Simulation summary

The initial uptake of tetrakis(tert-butoxo)hafnium with no inhibitor on bare Cu(111) surface relative to amorphous TiO₂ with 4.1 OH nm⁻² (precursor pressure at the surface 10 Pa) was studied in transition-state theory on rev-vdW-DF2//r²SCAN+rVV10 (no better than guessing on published processes) (remark: this method missed its lab check on sticking probabilities; first steps on ideal surfaces, not a film's selectivity; one patch of a glass that a learned potential made; this approach missed its lab check on selectivity; uptake on TiO2 may be too high), where its log10(R_Cu(111)/R_TiO₂) for uptake at 150 °C equals -5.1.